| Formula | Space group | Case | Functional | Electron effective mass [m0] |
|---|---|---|---|---|
| PbGe2Si3N8 | Pm | - | PBEsol | 0.44 |
| ordered AlP0.2Sb0.8 | R3m | ε_biax = +1.5% in the (0001) plane | HSE06 | 0.17 |